Computed values

When orthorhombic Sc2InN3 in #71 is calculated with PET-OMat-S (machine-learned potential), the volume per atom is 12.0 Å3/atom.
We ran r2SCAN on GeSi3 in Fmm2 and found that its GH is 50.26 GPa, its E_Hill is 125.5 GPa, its Poisson's ratio (Hill) is 0.249, its Vickers hardness predicted by an empirical model is 7.590 GPa and its polycrystalline longitudinal elastic wave velocity vl is 7.102 km/s.
When KNa2Au3Sb2 in R-3m is calculated with PET-OMAD-S (machine-learned potential), the volume per atom is 25.6 Å3/atom.
We ran PBEsol on hexagonal AuCoO2 in #194 and found that its volume per atom is 10.8 Å3/atom.
When tetragonal BaIrRhP2 in #119 is calculated with PBEsol, the C33 is 125.7 GPa, the C44 is 36.17 GPa, the direction-averaged ωp is 4.275 eV, the basal-plane Drude plasma energy ħω_p is 4.316 eV, the Drude plasma energy ħω_p along the c axis is 4.194 eV and the orientationally averaged ρλ figure of merit is 14.62 10⁻¹⁶ Ω m².
We ran HSE06 on K2YbCl4 in I4/mmm and found that its volume per atom is 33.4 Å3/atom.
When Ta2V2GeSi in P4mm is calculated with r2SCAN, the formation energy from the elements is -0.53 eV atom⁻¹.
We ran r2SCAN on MgLu3O in Pmmm and found that its intrinsic resistivity at 300 K is 37.3 μΩ cm.
We ran PBEsol on tetragonal Ba3Eu3Ca2Mg4 in #139 (remark: not the ground state) and found that its density of states within about 0.4 eV of the Fermi energy is 2.254 states/eV per atom, its spin polarisation near the Fermi level is 53.93 %, its GH is 9.91 GPa, its E_Hill is 24.84 GPa, its max. Γ phonon freq. (computed cell) is 170.1 cm⁻¹ and its highest spin moment of any atom is 6.995 μB.
We ran PBEsol on In5P3As2 in I-4m2 and found that its formation energy from the elements is -0.20 eV atom⁻¹.
When rhombohedral CaVSb2 in #160 is calculated with MACE-MPA-0 (machine-learned potential) (remark: doubtful: it relaxed to a cell whose proportions differ from the given one's by over 8%), the B0 is 47 GPa.
We ran r2SCAN+rVV10 on cubic FeCo3Mn4 in #229 (remark: doubtful) and found that its volume per atom is 11.6 Å3/atom.
When monoclinic Y4Hf3ZrSb4 in #12 is calculated with SevenNet-0 (machine-learned potential), the volume per atom is 25.2 Å3/atom.
We ran vdW-DF3-opt2 on ZnNiSb2 in P-3m1 and found that its volume per atom is 19.8 Å3/atom.
When tetragonal BaPdGeSi2 in #107 is calculated with LDA, the volume per atom is 19.6 Å3/atom.
We ran PBEsol+DMFT on β-titanium(III) bromide and found that its maximum PM-phase persistent d-shell moment is 0.514 μB, its largest instantaneous d-shell magnetic moment is 1.445 μB and its quasiparticle mass enhancement factor m*/mb is 1.531.